Simulation summary

formula & system & method & remark & result \\
\hline
Ir transport along the coincidence interface of Rh(111) with α-Al$_{2}$O$_{3}$(0001), Al-terminated & 3:1 coincidence cell, rotation angle 30°, Al$_{2}$O$_{3}$ strained by -2.2% and -2.2% & DFT (PBEsol) & the same calculation in r2SCAN missed its lab check; an idealized interface; the cell's two interfaces act on each other across the thin layer & energy of the substitutional Ir above the most stable state of Ir there 0.00 eV; energy of the pair of substitutional Ir and a vacancy on Rh sites above the most stable state of Ir there 0.75 eV \\
aqueous cleavage of the Si-H bond of Si-H on the dimer of a nine-atom cage cut from Si(100) and capped with H (a cluster model of silicon) by NH2O⁻ & associative pathway, 3 additional explicit waters, etchant concentration 1 mol/L & ωB97M-V/SMD//B3LYP-D4 & this method missed its lab check & Gibbs energy barrier at 25 °C (largest rise from the reactants or any minimum reached first) 75.1 kJ/mol; log10 of the Eyring rate per bond in s⁻¹ (25 °C, 1 mol/L of etchant) -0.4; log10 of the second-order Eyring rate constant per bond in L mol⁻¹ s⁻¹ (25 °C, dilute limit) -0.4 \\
amorphous 2:1:3 indium-gallium-zinc oxide & In atom (bonded to 5 O; 2.96 Å from the defect) at an O vacancy with one H 3.7 Å away (charge +1; as H on metal; the missing O was bonded to 3 In and 2 Zn; the metals nearest to the vacant site are Zn at 2.2 Å, In at 2.2 Å, In at 2.3 Å, In at 2.5 Å and Zn at 2.5 Å) & HSE06 on r2SCAN geometries & such values missed their lab check, which had only other elements; a learned potential made the glass & quadrupole coupling C_Q of ¹¹⁵In 156 MHz \\
reaction Ni(acac)2* → Ni(acac)* + acac* on Ni/Si-terminated NiSi(111) precovered with 5.2 Cl per nm² & 1.54 nm² cell, acac: acetylacetonate & rev-vdW-DF2 & this method missed its lab check on clean surfaces' barriers; the layer rearranges into a higher form than its reference, and a lower one may exist; the search may have missed a lower arrangement of the layer; a lower path may have been missed; any barrier to entering the layer is left out; the saddle is mainly another motion than the bond's breaking; DFT didn't follow the whole path & energy of the transition state relative to the gas-phase reactant -0.84 eV \\
clean (0001) surface of ruthenium & band of the symmetric Ru-O stretch of O bonded to two Ru (one mode per cell) at the reacting site after the step RuO4 → RuO3* + O*, 1.0 nm² supercell & DFT (PBEsol) & the product may have lower forms & mean length of the stretching bonds 1.864 Å \\
polar orthorhombic (Pca21) ZrO2 with Si on 3.12% of the cation sites and Ce on 3.12% of the cation sites & stress-free, one quasi-random Zr30SiCeO64 cell & DFT-LDA & not checked against measurements & lattice constant a 5.223 Å; lattice constant b 5.014 Å; lattice constant c 5.034 Å \\
non-crystalline In-Zn oxide of metal composition In:Zn = 1:2 & Zn atom (bonded to 4 O at 1.95 to 2.00 Å), defect-free quenched configuration #3 & HSE06 on r2SCAN geometries & such values missed their lab check; a learned potential made the glass & quadrupole coupling C_Q of ⁶⁷Zn -19.7 MHz \\
oxidative addition reaction RhCl(CO)$_{2}$ + HBr → RhHBrCl(CO)$_{2}$ in the gas phase & - & CCSD(T)//ωB97X-D3(BJ) & the same calculation in ωB97M-V missed its lab check on transition metals' reaction enthalpies & reaction enthalpy at 298 K -54.3 kJ/mol \\